PBEsol gives a (100)-oriented surface of RhPt3 (I4/mmm) (3.9 Å thick film) a work function of 5.74 eV.
r²SCAN predicts that Rb2OsF6 (Fm-3m) has a heat of formation of -2.48 eV/atom.